First-principles data

With r2SCAN, we obtain for MgIr5Zn6 (Immm) a calculated energy gap including spin-orbit interaction of 0.00 eV.

With r2SCAN, we obtain for Ir2HfGa (P4/mmm) a calculated energy gap including spin-orbit interaction of 0.00 eV.

With HSE06, we obtain for YZrTe3 (C2/m) a calculated energy gap including spin-orbit interaction of 0.00 eV.

Calculations on Pd2Pt5P2 (P-1) with r2SCAN yield a calculated energy gap including spin-orbit interaction of 0.00 eV.

Calculations on La2Ni3IrAs4 (P-4m2) with r2SCAN yield a calculated energy gap including spin-orbit interaction of 0.00 eV.

With r2SCAN, we obtain for HfIn2 (Cmmm) a calculated energy gap including spin-orbit interaction of 0.00 eV.

With HSE06, we obtain for Cs2AuZnO (P2_1/m) a calculated energy gap including spin-orbit interaction of 0.00 eV.

With r2SCAN, we obtain for ScNi5Sb (P4/mmm) a calculated energy gap including spin-orbit interaction of 0.00 eV.

With r2SCAN+rVV10, we obtain for MnScSn2Te5 (Cmc2_1) a calculated energy gap including spin-orbit interaction of 0.00 eV.

With HSE06, we obtain for Sc2InS4 (Fd-3m) a calculated energy gap including spin-orbit interaction of 0.00 eV.

With HSE06, we obtain for GaHfTe (P4/nmm) a calculated energy gap including spin-orbit interaction of 0.00 eV.

With HSE06, we obtain for YTe2S (Cmcm) a calculated energy gap including spin-orbit interaction of 0.00 eV.

With r2SCAN, we obtain for Sc2Pt2CuZn (Ibam) a calculated energy gap including spin-orbit interaction of 0.00 eV.

Calculations on Ba6Au2TlI3 (C2/m) with r2SCAN+rVV10 yield a calculated energy gap including spin-orbit interaction of 0.00 eV.

Calculations on MgAg4Sn (Cmmm) with r2SCAN yield a calculated energy gap including spin-orbit interaction of 0.00 eV.

Calculations on NbAu8Al2 (C2/m) with r2SCAN yield a calculated energy gap including spin-orbit interaction of 0.00 eV.